First-principles data

Q: What does r2SCAN+rVV10 give for IrNi<sub>3</sub>Te<sub>8</sub> [C2/m]?
A: The repeat distance per layer in the bulk is 5.31 Å and the nearest atom-pair distance across the interlayer gap is 3.45 Å.

Q: What does r2SCAN+rVV10 give for MoTeSe [P-3m1]?
A: The repeat distance per layer in the bulk is 6.83 Å and the nearest atom-pair distance across the interlayer gap is 3.75 Å.

Q: What does r2SCAN+rVV10 give for C<sub>12</sub>H<sub>10</sub>CdCl<sub>2</sub>N<sub>2</sub>O<sub>6</sub> [P2<sub>1</sub>/c]?
A: The repeat distance per layer in the bulk is 5.35 Å and the nearest atom-pair distance across the interlayer gap is 1.74 Å.

Task: estimate the r2SCAN+rVV10 result for InSSb [Cm].
Answer: repeat distance per layer in the bulk 6.46 Å and nearest atom-pair distance across the interlayer gap 3.42 Å

Task: estimate the r2SCAN+rVV10 result for Nb3SeI7 [P3m1].
Answer: repeat distance per layer in the bulk 6.81 Å and nearest atom-pair distance across the interlayer gap 3.82 Å

Q: What does r2SCAN+rVV10 give for CFeY<sub>2</sub> [Immm]?
A: The repeat distance per layer in the bulk is 6.41 Å and the nearest atom-pair distance across the interlayer gap is 3.97 Å.

Q: What does r2SCAN+rVV10 give for CoTaTe<sub>2</sub> [P3m1]?
A: The repeat distance per layer in the bulk is 6.92 Å and the nearest atom-pair distance across the interlayer gap is 3.96 Å.

Task: estimate the r2SCAN+rVV10 result for AsP<sub>3</sub> [Pm].
Answer: repeat distance per layer in the bulk 5.48 Å and nearest atom-pair distance across the interlayer gap 3.40 Å

Task: estimate the r2SCAN+rVV10 result for C<sub>24</sub>H<sub>30</sub>CdN<sub>4</sub>O<sub>10</sub>S<sub>2</sub> [C2].
Answer: repeat distance per layer in the bulk 14.11 Å and nearest atom-pair distance across the interlayer gap 2.35 Å

Task: estimate the r2SCAN+rVV10 result for NbPd<sub>2</sub>Se<sub>3</sub> [P2<sub>1</sub>/m].
Answer: repeat distance per layer in the bulk 6.20 Å and nearest atom-pair distance across the interlayer gap 3.38 Å

Q: What does r2SCAN+rVV10 give for NiTa<sub>2</sub>Te<sub>6</sub> [C2/m]?
A: The repeat distance per layer in the bulk is 6.77 Å and the nearest atom-pair distance across the interlayer gap is 3.80 Å.

Q: What does r2SCAN+rVV10 give for F<sub>8</sub>MgO<sub>2</sub>V<sub>2</sub> [C2/m]?
A: The repeat distance per layer in the bulk is 6.64 Å and the nearest atom-pair distance across the interlayer gap is 2.95 Å.

Q: What does r2SCAN+rVV10 give for IrPd<sub>3</sub>Te<sub>8</sub> [C2/m]?
A: The repeat distance per layer in the bulk is 5.23 Å and the nearest atom-pair distance across the interlayer gap is 3.31 Å.

Task: estimate the r2SCAN+rVV10 result for C<sub>6</sub>H<sub>8</sub>ClCuN<sub>2</sub> [C2/c].
Answer: repeat distance per layer in the bulk 8.26 Å and nearest atom-pair distance across the interlayer gap 2.19 Å

Q: What does r2SCAN+rVV10 give for Al<sub>2</sub>AmBr<sub>8</sub> [P2/c]?
A: The repeat distance per layer in the bulk is 7.12 Å and the nearest atom-pair distance across the interlayer gap is 3.87 Å.

Task: estimate the r2SCAN+rVV10 result for Br<sub>7</sub>Nb<sub>3</sub>S [P3m1].
Answer: repeat distance per layer in the bulk 6.32 Å and nearest atom-pair distance across the interlayer gap 3.58 Å

Q: What does r2SCAN+rVV10 give for AlPS<sub>4</sub> [P2<sub>1</sub>/c]?
A: The repeat distance per layer in the bulk is 6.01 Å and the nearest atom-pair distance across the interlayer gap is 3.50 Å.

Task: estimate the r2SCAN+rVV10 result for AgBa<sub>3</sub>In [Cmcm].
Answer: repeat distance per layer in the bulk 11.68 Å and nearest atom-pair distance across the interlayer gap 4.72 Å

Q: What does r2SCAN+rVV10 give for Cl<sub>3</sub>MoN [P-1]?
A: The repeat distance per layer in the bulk is 6.71 Å and the nearest atom-pair distance across the interlayer gap is 3.30 Å.

Task: estimate the r2SCAN+rVV10 result for C<sub>5</sub>H<sub>9</sub>LiO<sub>2</sub> [P2<sub>1</sub>/c].
Answer: repeat distance per layer in the bulk 14.08 Å and nearest atom-pair distance across the interlayer gap 2.37 Å

Q: What does r2SCAN+rVV10 give for Mo<sub>6</sub>Te<sub>6</sub>Zn [C2]?
A: The repeat distance per layer in the bulk is 8.13 Å and the nearest atom-pair distance across the interlayer gap is 3.96 Å.

Task: estimate the r2SCAN+rVV10 result for ClH<sub>2</sub>O<sub>2</sub>Tm [Pnma].
Answer: repeat distance per layer in the bulk 6.27 Å and nearest atom-pair distance across the interlayer gap 2.44 Å

Task: estimate the r2SCAN+rVV10 result for BiHf [Pmmn].
Answer: repeat distance per layer in the bulk 7.86 Å and nearest atom-pair distance across the interlayer gap 4.08 Å

Task: estimate the r2SCAN+rVV10 result for ordered Hf<sub>0.5</sub>Zr<sub>0.5</sub>Bi<sub>2</sub> [P2/m].
Answer: repeat distance per layer in the bulk 8.76 Å and nearest atom-pair distance across the interlayer gap 4.25 Å

Task: estimate the r2SCAN+rVV10 result for As<sub>2</sub>F<sub>8</sub>Zn [C2/c].
Answer: repeat distance per layer in the bulk 5.30 Å and nearest atom-pair distance across the interlayer gap 2.79 Å

Q: What does r2SCAN+rVV10 give for Nb3SBr4Cl3 [P3m1]?
A: The repeat distance per layer in the bulk is 6.18 Å and the nearest atom-pair distance across the interlayer gap is 3.52 Å.

Task: estimate the r2SCAN+rVV10 result for PbNpO2(TeO3)2 [C2/m].
Answer: repeat distance per layer in the bulk 6.11 Å and nearest atom-pair distance across the interlayer gap 2.84 Å

Q: What does r2SCAN+rVV10 give for C13H7CdNO5 [P-1]?
A: The repeat distance per layer in the bulk is 6.27 Å and the nearest atom-pair distance across the interlayer gap is 2.14 Å.

Q: What does r2SCAN+rVV10 give for Cu2Te [C2/m]?
A: The repeat distance per layer in the bulk is 7.42 Å and the nearest atom-pair distance across the interlayer gap is 3.89 Å.

Task: estimate the r2SCAN+rVV10 result for Na<sub>2</sub>B<sub>2</sub>O<sub>4</sub>(OH)<sub>4</sub>·6H<sub>2</sub>O [P-1].
Answer: repeat distance per layer in the bulk 5.32 Å and nearest atom-pair distance across the interlayer gap 1.73 Å

Task: estimate the r2SCAN+rVV10 result for C<sub>12</sub>H<sub>12</sub>CdN<sub>12</sub> [P-1].
Answer: repeat distance per layer in the bulk 4.36 Å and nearest atom-pair distance across the interlayer gap 2.35 Å

Task: estimate the r2SCAN+rVV10 result for C2H6CsF2Ga [C2/c].
Answer: repeat distance per layer in the bulk 8.83 Å and nearest atom-pair distance across the interlayer gap 2.45 Å